Computed values

Crystal	Symmetry	System	Method	Remark	Fraction of the adsorbate-free film's ballistic conductance along the same lattice direction
tantalum phosphide	I41md, tetragonal	free-standing 1.14 nm thick (001) film, 8 atomic layers thick, inequivalent surfaces, Ta-terminated top covered by an ordered fluorine overlayer at 9 atoms nm⁻², T = 300 K, current ∥ the less conductive in-plane ⟨100⟩ axis	PBEsol on rescaled r2SCAN geometries	not checked against measurements; for the clean film: functionals differ widely on its moments	0.557